Calculated properties

CaPd2Ag (100) (No. 139); DFT (PBEsol); surface energy: 1.1 J/m²
Sb4TeS2 (0001) (No. 166); optB88-vdW; surface energy: 0.2 J/m²
ZnPdP2O7 (110) (No. 74); r2SCAN meta-GGA; surface energy: 0.9 J/m²
kagome Fe3Sn2 (0001); r2SCAN meta-GGA (remark: perhaps lowered by a distortion); surface energy: 0.9 J/m²
Co2Ni5 (31-2) (No. 15); r2SCAN meta-GGA; surface energy: 2.3 J/m²
CaIn (211) (No. 221); r2SCAN meta-GGA; surface energy: 0.7 J/m²
SrCu2Ga (R-3m), (10-14) surface; r²SCAN+rVV10; surface energy: 1.1 J/m²
CaZnSn (0001) (No. 194); r2SCAN meta-GGA; surface energy: 0.8 J/m²
Ir3Al (101) (No. 44); r2SCAN meta-GGA; surface energy: 2.4 J/m²
Mn5SiB2 (112) (No. 140); r2SCAN meta-GGA; surface energy: 2.2 J/m²
NaCuSe2 (10-4) (No. 14); r2SCAN meta-GGA; surface energy: 0.3 J/m²
Na2PdSe2 (010) (No. 36); r²SCAN+rVV10; surface energy: 0.6 J/m²
Rb16Hg7MnF32 (001) (No. 123); r2SCAN meta-GGA; surface energy: 0.2 J/m²
ScMnSi (11-21) (No. 189); r2SCAN meta-GGA; surface energy: 1.6 J/m²
YAg8 (100) (No. 139); r2SCAN meta-GGA; surface energy: 1.0 J/m²
Ta3Pd (100) (No. 223); r2SCAN meta-GGA; surface energy: 2.8 J/m²